DFT results

gas-phase reaction Hf(CH3O)(MeCp)2(CH3) + SiH3OSiOSiH3 → Hf(Si(CH3)(OSiH3)2)(CH3O)(MeCp)2, second reactant: a molecular model of a twofold Si, which is a silylene; surface modeled: silica
functional: ωB97X-D3(BJ)
Hf-C distance (broken bond, in the product): 3.95 Å
Hf-C Mayer bond order (broken bond, in the product): 0.00
Hf-Si distance (new bond in the product): 2.69 Å
Hf-Si Mayer bond order (new bond in the product): 0.81
Si-C distance (new bond in the product): 1.88 Å
Si-C Mayer bond order (new bond in the product): 1.17